First-principles data

According to DFT-r2SCAN, a thin film exposing the (001) face of YRuSn2 (about 11 Å thick (on the ordered crystal's own axes), with Pb for the outermost Sn) has an average DOS within approximately ±0.2 eV of the Fermi level of 0.554 states/eV per atom.

At the DFT-r2SCAN level, a (110) slab of ordered Ta0.1Nb0.9 (P4/mmm) (9.2 Å film) shows an average nearest-neighbor distance of 2.757 Å, a vertical distance between the film's topmost and bottommost nuclei of 6.854 Å and a shortest nearest-neighbor distance of 2.727 Å.